* BaCd2F7 [I4/mmm]: r2SCAN meta-GGA Vzz(Ba) -3.21 ×10²¹ V/m², η of the EFG at Ba 0.00, absolute value of eQV_zz/h at the barium nucleus 18.3 MHz, Ba NQR frequency ν_NQR (highest line) 9.16 MHz, Vzz(Cd) 0.97 ×10²¹ V/m², η of the EFG at Cd 0.00
* TaRh3Zn2 [Cmmm]: r2SCAN meta-GGA Vzz(Ta) 4.75 ×10²¹ V/m², η of the EFG at Ta 0.33, absolute value of eQV_zz/h at the tantalum nucleus 364 MHz, Ta NQR frequency ν_NQR (highest line) 77.2 MHz
* ordered CuIn0.5Ga0.5Te2 [I-42m]: r²SCAN+rVV10 Vzz(Te) -26.9 ×10²¹ V/m², η of the EFG at Te 0.63
* Zr2Ni14Si3 [R-3m]: r2SCAN meta-GGA Vzz(Zr) 4.91 ×10²¹ V/m², η of the EFG at Zr 0.00, absolute value of eQV_zz/h at the zirconium nucleus 20.9 MHz, Zr NQR frequency ν_NQR (highest line) 6.27 MHz, Vzz(Si) 2.26 ×10²¹ V/m², η of the EFG at Si 0.90
* Ni6IrZn2 [C2/m]: r2SCAN meta-GGA Vzz(Zn) 3.72 ×10²¹ V/m², η of the EFG at Zn 0.83, absolute value of eQV_zz/h at the zinc nucleus 11.0 MHz, Zn NQR frequency ν_NQR (highest line) 2.98 MHz
* C8H4IMnO3 [P212121]: r²SCAN+rVV10 Vzz(Mn) 7.59 ×10²¹ V/m², η of the EFG at Mn 0.02, absolute value of eQV_zz/h at the manganese nucleus 60.6 MHz, Mn NQR frequency ν_NQR (highest line) 18.2 MHz, Vzz(I) 120 ×10²¹ V/m², η of the EFG at I 0.04
* Cs2Zn3GeAs4 [C222]: r²SCAN+rVV10 Vzz(Cs) -5.23 ×10²¹ V/m², η of the EFG at Cs 0.16, absolute value of eQV_zz/h at the cesium nucleus 0.434 MHz, Cs NQR frequency ν_NQR (highest line) 0.093 MHz, Vzz(Ge) -2.51 ×10²¹ V/m², η of the EFG at Ge 0.00
* C4H10CdN6OS2 [P2/c]: r²SCAN+rVV10 Vzz(S) 21.3 ×10²¹ V/m², η of the EFG at S 0.49, absolute value of eQV_zz/h at the sulfur nucleus 35.8 MHz, S NQR frequency ν_NQR (highest line) 18.6 MHz
* Ba2In2SnBi4 [C2/m]: r²SCAN+rVV10 Vzz(Ba) -3.51 ×10²¹ V/m², η of the EFG at Ba 0.03, absolute value of eQV_zz/h at the barium nucleus 20.0 MHz, Ba NQR frequency ν_NQR (highest line) 10.0 MHz, Vzz(In) 8.54 ×10²¹ V/m², η of the EFG at In 0.80
* ErNi2P2 [I4/mmm]: r2SCAN meta-GGA Vzz(Ni) 1.17 ×10²¹ V/m², η of the EFG at Ni 0.00, absolute value of eQV_zz/h at the nickel nucleus 4.59 MHz, Ni NQR frequency ν_NQR (highest line) 2.30 MHz, Vzz(P) 6.05 ×10²¹ V/m², η of the EFG at P 0.00
* CuBi2 [C2/m]: r²SCAN+rVV10 Vzz(Cu) -1.46 ×10²¹ V/m², η of the EFG at Cu 0.31, absolute value of eQV_zz/h at the copper nucleus 7.74 MHz, Cu NQR frequency ν_NQR (highest line) 3.93 MHz
* LiMn2ZrSe6 [P-3m1]: r²SCAN+rVV10 Vzz(Li) 0.01 ×10²¹ V/m², Vzz(Mn) 0.24 ×10²¹ V/m², η of the EFG at Mn 0.00, absolute value of eQV_zz/h at the manganese nucleus 1.95 MHz, Mn NQR frequency ν_NQR (highest line) 0.586 MHz, Vzz(Zr) -3.05 ×10²¹ V/m²
* KAgAl2Br8 [P-3]: r²SCAN+rVV10 Vzz(K) 0.048 ×10²¹ V/m², η of the EFG at K 0.00, absolute value of eQV_zz/h at the potassium nucleus 0.070 MHz, K NQR frequency ν_NQR (highest line) 0.035 MHz, Vzz(Ag) -1.08 ×10²¹ V/m², η of the EFG at Ag 0.00
* GaPBr [R-3m]: r²SCAN+rVV10 Vzz(Ga) -2.35 ×10²¹ V/m², η of the EFG at Ga 0.00, absolute value of eQV_zz/h at the gallium nucleus 9.72 MHz, Ga NQR frequency ν_NQR (highest line) 4.86 MHz, Vzz(P) 6.98 ×10²¹ V/m², η of the EFG at P 0.00
* Ag2NiF6 [P42/mnm]: r²SCAN+U Vzz(Ag) 20.4 ×10²¹ V/m², η of the EFG at Ag 0.18, Vzz(Ni) -5.35 ×10²¹ V/m², η of the EFG at Ni 0.25, absolute value of eQV_zz/h at the nickel nucleus 21.0 MHz, Ni NQR frequency ν_NQR (highest line) 10.6 MHz
* Cs2NpNb3O12 [R-3m]: r2SCAN meta-GGA Vzz(Nb) 13.6 ×10²¹ V/m², η of the EFG at Nb 0.13, absolute value of eQV_zz/h at the niobium nucleus 105 MHz, Nb NQR frequency ν_NQR (highest line) 17.5 MHz
* ordered SrMg2Ga1.5Al0.5 [P-4m2]: r2SCAN meta-GGA Vzz(Sr) 2.17 ×10²¹ V/m², η of the EFG at Sr 0.22, absolute value of eQV_zz/h at the strontium nucleus 16.0 MHz, Sr NQR frequency ν_NQR (highest line) 2.66 MHz, Vzz(Al) -2.37 ×10²¹ V/m², η of the EFG at Al 0.00
* YAu4Zn2Al [R-3m]: r2SCAN meta-GGA Vzz(Al) 0.83 ×10²¹ V/m², η of the EFG at Al 0.00, absolute value of eQV_zz/h at the aluminum nucleus 2.94 MHz, Al NQR frequency ν_NQR (highest line) 0.881 MHz
* La3PSe2 [C2/c]: r²SCAN+rVV10 Vzz(P) -0.63 ×10²¹ V/m², η of the EFG at P 0.07
* Rb4FeSbCl12 [P4/mmm]: r²SCAN+U+rVV10 Vzz(Sb) -0.47 ×10²¹ V/m², η of the EFG at Sb 0.00, absolute value of eQV_zz/h at the antimony nucleus 6.15 MHz, Sb NQR frequency ν_NQR (highest line) 1.84 MHz
* La3MnAl3Sn2 [P-62m]: r2SCAN meta-GGA Vzz(Sn) -18.2 ×10²¹ V/m², η of the EFG at Sn 0.00
* BaSi(AsO4)2 [C2/m]: r2SCAN meta-GGA Vzz(As) -6.08 ×10²¹ V/m², η of the EFG at As 0.06, absolute value of eQV_zz/h at the arsenic nucleus 45.7 MHz, As NQR frequency ν_NQR (highest line) 22.9 MHz
* Rb4AgCl6 [P4/mnc]: r²SCAN+rVV10 Vzz(Rb) -4.24 ×10²¹ V/m², η of the EFG at Rb 0.06, absolute value of eQV_zz/h at the rubidium nucleus 13.7 MHz, Rb NQR frequency ν_NQR (highest line) 6.85 MHz, Vzz(Ag) 6.84 ×10²¹ V/m², η of the EFG at Ag 0.00
* RaTeSe2 [Pm]: r²SCAN+rVV10 Vzz(Ra) -4.27 ×10²¹ V/m², η of the EFG at Ra 0.15, Vzz(Te) -82.2 ×10²¹ V/m², η of the EFG at Te 0.00
* NaTlCa2Cl8 [P2/m]: r²SCAN+rVV10 Vzz(Na) 0.52 ×10²¹ V/m², η of the EFG at Na 0.86, absolute value of eQV_zz/h at the sodium nucleus 1.32 MHz, Na NQR frequency ν_NQR (highest line) 0.736 MHz, Vzz(Tl) 14.1 ×10²¹ V/m², η of the EFG at Tl 0.27
* La6MoO12 [R-3]: r2SCAN meta-GGA Vzz(La) -20.0 ×10²¹ V/m², η of the EFG at La 0.56, absolute value of eQV_zz/h at the lanthanum nucleus 99.8 MHz, La NQR frequency ν_NQR (highest line) 20.7 MHz, Vzz(Mo) 5.81 ×10²¹ V/m², η of the EFG at Mo 0.00
* cubic boracite Mg3B7O13Cl: r2SCAN meta-GGA Vzz(Mg) 4.26 ×10²¹ V/m², η of the EFG at Mg 0.00, absolute value of eQV_zz/h at the magnesium nucleus 20.5 MHz, Mg NQR frequency ν_NQR (highest line) 6.15 MHz, Vzz(Cl) 0.00 ×10²¹ V/m²
* VSbSe [C2/m]: r²SCAN+rVV10 Vzz(V) 2.37 ×10²¹ V/m², η of the EFG at V 0.83, absolute value of eQV_zz/h at the vanadium nucleus 2.98 MHz, V NQR frequency ν_NQR (highest line) 0.593 MHz, Vzz(Sb) -35.7 ×10²¹ V/m², η of the EFG at Sb 0.12
* Ti3FeRh4 [C2/m]: r2SCAN meta-GGA Vzz(Fe) 6.20 ×10²¹ V/m², η of the EFG at Fe 0.27
* FrLiS [P4/nmm]: r²SCAN+rVV10 Vzz(Fr) 7.67 ×10²¹ V/m², η of the EFG at Fr 0.00, Vzz(Li) 0.113 ×10²¹ V/m², η of the EFG at Li 0.00, absolute value of eQV_zz/h at the lithium nucleus 0.109 MHz, Li NQR frequency ν_NQR (highest line) 0.055 MHz
* Ca2Fe2C3 [C2/m]: r2SCAN meta-GGA Vzz(Ca) 2.36 ×10²¹ V/m², η of the EFG at Ca 0.58, absolute value of eQV_zz/h at the calcium nucleus 2.33 MHz, Ca NQR frequency ν_NQR (highest line) 0.482 MHz, Vzz(Fe) -3.36 ×10²¹ V/m², η of the EFG at Fe 0.55
* La2YAlO [P4/mmm]: r2SCAN meta-GGA Vzz(La) -6.68 ×10²¹ V/m², η of the EFG at La 0.25, absolute value of eQV_zz/h at the lanthanum nucleus 33.3 MHz, La NQR frequency ν_NQR (highest line) 7.09 MHz, Vzz(Y) -9.71 ×10²¹ V/m², η of the EFG at Y 0.00